Cd<sub>2</sub>MgTe<sub>3</sub> in Cc, no. 9; HSE06; computed band-gap energy 2.15 eV